DFT results

formula	symmetry	system	method	remark	CBM effective mass [m_0]
BrMg2P	R3m	(11-20) biaxial strain, ε = -2%	GLLB-SC	-	0.28
Al3B3N8Sc2	Pm	pressurized to 2 GPa	mBJ	-	1.69
ordered Si0.5Ge0.5	R3m	-	DFT (PBE)	-	0.26
CdSSeZn	P3m1	ε_[0001] = +3.6%, uniaxial	DFT-LDA	doubtful: the gap is so narrow that the bands may be inverted	0.06
C7Si6Sn	R3m	ε_[11-20] = -1.5%, uniaxial	DFT (PBE)	-	0.43
zhangpeishanite (BaClF)	-	pressurized to 2 GPa	DFT-LDA	-	0.50
GeO8Si2Sn	P3	(0001) biaxial strain, ε = +2.4%	PBE+D3	-	0.64
InGaAlSb3	P3m1	-	r2SCAN meta-GGA	doubtful: the gap is so narrow that the bands may be inverted	0.03
ordered Na0.4Li0.6F	I4/mmm	(001) biaxial strain, ε_∥ = +3%, ε_⊥ = 0	DFT (PBE)	-	0.76
O8Pb6Si	P63mc	-	DFT (PBEsol)	-	0.39
GeO6Si2	C222	-	DFT (PBE)	-	0.54
Cd2SnGeO6	R3	-	AM05	-	0.14